According to SevenNet-0 (machine-learned potential), LaYSc2O6 in Cm (+2% biaxial strain in the (001) plane) has a volume of 13.8 Å^3/atom.